First-principles data

formula, case, theory, mean screening shift of O 1s [eV]
melanotekite (Pb2Fe2Si2O9), element: O, r2SCAN meta-GGA, 1.57